- Sc3Al2N5 (I4/mmm): DFT-PBEsol ΔHf -1.67 eV per atom